Within ωB97M-V//ωB97X-D3(BJ), gaseous SbCl2(NHtBu) (name: (tert-butylamido)dichloroantimony) is found to have a Sb 5p contribution to the orbital occupied by the extra electron at the optimized anion geometry of 74 %, a N 2p contribution to the orbital occupied by the extra electron at the optimized anion geometry of 12 %, a Cl 3p contribution to the orbital occupied by the extra electron at the optimized anion geometry of 9 % and an rms radius of the anion orbital holding the extra electron after geometry relaxation of 2.0 Å.